Calculated properties

[DFT (r2SCAN)] amorphous phase of In-Ga-Zn-O with 5:1:6 cation stoichiometry, Zn atom (bonded to 4 O; 2.63 Å from the defect) at interstitial H (charge +1; as a hydroxyl; nearest metals Zn at 2.5 Å, Zn at 2.6 Å, In at 2.7 Å, In at 3.0 Å and Zn at 3.3 Å) (remark: not checked against measurements; a learned potential made the glass; without the cell's charged background, about 0.2 eV higher per unit of positive charge; with the core hole its sign may differ): initial-state zinc 1s core-electron binding energy minus its mean value in the film without defects = 0.48 eV, initial-state ΔBE(Zn 1s) vs. the same atom without the defect = 0.15 eV
[DFT (r2SCAN)] amorphous In-Ga-Zn oxide (In:Ga:Zn = 5:1:3), Zn atom (bonded to 5 O; to 4 O without the defect; 1.55 Å from the defect) at an O vacancy holding one H (charge +1; as H on metal; the missing O was bonded to 3 In and 1 Zn; nearest metals Zn at 1.6 Å, In at 2.1 Å, In at 2.6 Å, Zn at 3.0 Å and In at 3.0 Å) (remark: not checked against measurements; a learned potential made the glass; without the cell's charged background, about 0.2 eV higher per unit of positive charge; with the core hole its sign may differ): initial-state zinc 1s core-electron binding energy minus its mean value in the film without defects = -0.32 eV, initial-state ΔBE(Zn 1s) vs. the same atom without the defect = -0.19 eV
[DFT (r2SCAN)] amorphous In-Zn-O with In:Zn = 2:1, Zn atom (bonded to 4 O; to 5 O without the defect; 3.62 Å from the defect) at interstitial H (charge -1; as H on metal; nearest metals Zn at 1.6 Å, In at 2.1 Å, In at 3.1 Å, In at 3.6 Å and Zn at 3.6 Å) (remark: not checked against measurements; a learned potential made the glass; usually not the lowest form at this charge; without the cell's charged background, about 0.2 eV higher per unit of positive charge; with the core hole its sign may differ): initial-state zinc 1s core-electron binding energy minus its mean value in the film without defects = 0.01 eV, initial-state ΔBE(Zn 1s) vs. the same atom without the defect = 0.11 eV
[DFT (r2SCAN)] amorphous In-Zn-O with In:Zn = 1:5, Zn atom (bonded to 4 O; 2.60 Å from the defect) at an O vacancy (charge +2; the missing O was bonded to 4 Zn; nearest metals Zn at 1.9 Å, Zn at 2.3 Å, Zn at 2.3 Å, Zn at 2.6 Å and Zn at 3.1 Å) (remark: not checked against measurements; a learned potential made the glass; without the cell's charged background, about 0.2 eV higher per unit of positive charge; with the core hole its sign may differ): initial-state zinc 1s core-electron binding energy minus its mean value in the film without defects = 0.13 eV, initial-state ΔBE(Zn 1s) vs. the same atom without the defect = 0.23 eV
[DFT (r2SCAN)] amorphous phase of In-Ga-Zn-O with 3:1:2 cation stoichiometry, Zn atom (bonded to 4 O; to 5 O without the defect; 3.54 Å from the defect) at an O vacancy (charge 0; the missing O was bonded to 2 In and 1 Ga; nearest metals In at 1.5 Å, In at 1.6 Å, Ga at 2.9 Å, Ga at 3.1 Å and In at 3.4 Å) (remark: not checked against measurements; a learned potential made the glass; it may ionize in a larger cell; includes a lasting rearrangement of the glass; with the core hole its sign may differ): initial-state zinc 1s core-electron binding energy minus its mean value in the film without defects = 0.04 eV, initial-state ΔBE(Zn 1s) vs. the same atom without the defect = -0.15 eV
[DFT (r2SCAN)] amorphous InGaZnO4, Zn atom (bonded to 3 O; to 4 O without the defect; 1.76 Å from the defect) at an O vacancy (charge 0; the missing O was bonded to 1 In and 3 Zn; nearest metals Zn at 1.6 Å, Zn at 1.8 Å, In at 1.9 Å, Zn at 2.5 Å and Ga at 3.3 Å) (remark: not checked against measurements; a learned potential made the glass; with the core hole its sign may differ): initial-state zinc 1s core-electron binding energy minus its mean value in the film without defects = 0.58 eV, initial-state ΔBE(Zn 1s) vs. the same atom without the defect = 0.63 eV
[DFT (r2SCAN)] amorphous In-Zn-O with In:Zn = 1:2, Zn atom (bonded to 4 O; 2.58 Å from the defect) at interstitial H (charge +1; as a hydroxyl; nearest metals Zn at 2.4 Å, Zn at 2.6 Å, Zn at 2.6 Å, In at 2.7 Å and In at 2.8 Å) (remark: not checked against measurements; a learned potential made the glass; without the cell's charged background, about 0.2 eV higher per unit of positive charge; with the core hole its sign may differ): initial-state zinc 1s core-electron binding energy minus its mean value in the film without defects = 0.55 eV, initial-state ΔBE(Zn 1s) vs. the same atom without the defect = 0.08 eV
[DFT (r2SCAN)] amorphous phase of In-Ga-Zn-O with 1:2:1 cation stoichiometry, Zn atom (bonded to 4 O; 3.25 Å from the defect) at interstitial H (charge -1; as a hydroxyl; nearest metals Ga at 2.5 Å, Ga at 2.6 Å, Zn at 2.6 Å, In at 2.8 Å and Ga at 2.8 Å) (remark: not checked against measurements; a learned potential made the glass; it may ionize in a larger cell; metals trap two of the electrons, and in HSE06 such forms are almost never as stable as charge +1; without the cell's charged background, about 0.2 eV higher per unit of positive charge; with the core hole its sign may differ): initial-state zinc 1s core-electron binding energy minus its mean value in the film without defects = -0.19 eV, initial-state ΔBE(Zn 1s) vs. the same atom without the defect = -0.02 eV
[DFT (r2SCAN)] amorphous phase of In-Ga-Zn-O with 4:1:1 cation stoichiometry, Zn atom (bonded to 4 O; 3.97 Å from the defect) at an O vacancy (charge +2; the missing O was bonded to 1 In, 1 Ga and 2 Zn; nearest metals In at 2.3 Å, Zn at 2.4 Å, Zn at 2.5 Å, Ga at 3.1 Å and Zn at 3.2 Å) (remark: not checked against measurements; a learned potential made the glass; includes a lasting rearrangement of the glass; without the cell's charged background, about 0.2 eV higher per unit of positive charge; with the core hole its sign may differ): initial-state zinc 1s core-electron binding energy minus its mean value in the film without defects = -0.43 eV, initial-state ΔBE(Zn 1s) vs. the same atom without the defect = -0.16 eV
[DFT (r2SCAN)] amorphous phase of In-Ga-Zn-O with 2:1:3 cation stoichiometry, Zn atom (bonded to 3 O; 3.24 Å from the defect) at interstitial H (charge +1; as a hydroxyl; nearest metals Ga at 2.4 Å, In at 2.6 Å, In at 2.7 Å, In at 2.8 Å and In at 3.1 Å) (remark: not checked against measurements; a learned potential made the glass; without the cell's charged background, about 0.2 eV higher per unit of positive charge; with the core hole its sign may differ): initial-state zinc 1s core-electron binding energy minus its mean value in the film without defects = 1.03 eV, initial-state ΔBE(Zn 1s) vs. the same atom without the defect = 0.10 eV
[DFT (r2SCAN)] amorphous phase of In-Ga-Zn-O with 1:3:6 cation stoichiometry, Zn atom (bonded to 3 O; to 4 O without the defect; 2.29 Å from the defect) at an O vacancy holding two H (charge +2; as one H on metal and a hydroxyl; the missing O was bonded to 1 Ga and 3 Zn; nearest metals Ga at 1.8 Å, Zn at 2.1 Å, Zn at 2.3 Å, Zn at 2.8 Å and Zn at 3.3 Å) (remark: not checked against measurements; a learned potential made the glass; the structure isn't a minimum in HSE06; without the cell's charged background, about 0.2 eV higher per unit of positive charge; with the core hole its sign may differ): initial-state zinc 1s core-electron binding energy minus its mean value in the film without defects = 0.69 eV, initial-state ΔBE(Zn 1s) vs. the same atom without the defect = 0.92 eV
[DFT (r2SCAN)] amorphous In-Zn-O with In:Zn = 1:3, Zn atom (with a share of the trapped electrons; neighbours O at 1.97, 1.97 and 2.07 Å; nearest metal Zn at 2.52 Å; 2.16 Å from the defect) at interstitial H (charge -1; as a hydroxyl; nearest metals Zn at 2.2 Å, Zn at 2.4 Å, Zn at 2.4 Å, Zn at 2.4 Å and Zn at 2.4 Å) (remark: not checked against measurements; a learned potential made the glass; it may ionize in a larger cell; metals trap two of the electrons, and in HSE06 such forms are almost never as stable as charge +1; without the cell's charged background, about 0.2 eV higher per unit of positive charge; with the core hole its sign may differ): initial-state zinc 1s core-electron binding energy minus its mean value in the film without defects = 0.64 eV, initial-state ΔBE(Zn 1s) vs. the same atom without the defect = 0.65 eV
[DFT (r2SCAN)] amorphous phase of In-Ga-Zn-O with 3:2:1 cation stoichiometry, Zn atom (bonded to 5 O; 2.26 Å from the defect) at interstitial H (charge -1; as a hydroxyl; nearest metals Zn at 2.3 Å, In at 2.5 Å, Ga at 2.6 Å, In at 2.8 Å and In at 3.4 Å) (remark: not checked against measurements; a learned potential made the glass; it may ionize in a larger cell; metals trap two of the electrons, and in HSE06 such forms are almost never as stable as charge +1; without the cell's charged background, about 0.2 eV higher per unit of positive charge; with the core hole its sign may differ): initial-state zinc 1s core-electron binding energy minus its mean value in the film without defects = -0.23 eV, initial-state ΔBE(Zn 1s) vs. the same atom without the defect = 0.39 eV
[DFT (r2SCAN)] amorphous phase of In-Ga-Zn-O with 2:1:1 cation stoichiometry, Zn atom (bonded to 5 O; 3.57 Å from the defect) at interstitial H (charge -1; as H on metal; nearest metals In at 1.8 Å, In at 2.3 Å, Zn at 2.4 Å, Zn at 3.0 Å and Zn at 3.1 Å) (remark: not checked against measurements; a learned potential made the glass; usually not the lowest form at this charge; without the cell's charged background, about 0.2 eV higher per unit of positive charge; with the core hole its sign may differ): initial-state zinc 1s core-electron binding energy minus its mean value in the film without defects = -0.06 eV, initial-state ΔBE(Zn 1s) vs. the same atom without the defect = 0.04 eV
[DFT (r2SCAN)] amorphous Ga-Zn-O with Ga:Zn = 1:2, Zn atom (bonded to 3 O and 1 H; to 4 O without the defect; 1.75 Å from the defect) at an O vacancy holding one H (charge +1; as H on metal; the missing O was bonded to 4 Zn; nearest metals Zn at 1.8 Å, Zn at 2.0 Å, Zn at 2.5 Å, Zn at 3.0 Å and Ga at 3.0 Å) (remark: not checked against measurements; a learned potential made the glass; without the cell's charged background, about 0.2 eV higher per unit of positive charge; with the core hole its sign may differ): initial-state zinc 1s core-electron binding energy minus its mean value in the film without defects = 0.38 eV, initial-state ΔBE(Zn 1s) vs. the same atom without the defect = 0.48 eV
[DFT (r2SCAN)] amorphous In-Ga-Zn oxide (In:Ga:Zn = 1:3:2), Zn atom (bonded to 5 O; to 6 O without the defect; 2.04 Å from the defect) at an O vacancy (charge 0; the missing O was bonded to 1 Ga and 3 Zn; nearest metals Zn at 1.4 Å, Ga at 1.6 Å, Zn at 2.0 Å, Zn at 2.0 Å and Ga at 3.1 Å) (remark: not checked against measurements; a learned potential made the glass; with the core hole its sign may differ): initial-state zinc 1s core-electron binding energy minus its mean value in the film without defects = 0.18 eV, initial-state ΔBE(Zn 1s) vs. the same atom without the defect = 0.65 eV